Calculated properties

Compound; Space group; Theory; E_form [eV atom⁻¹]
Bi16O56SiTi15; P-1; r2SCAN meta-GGA; -2.37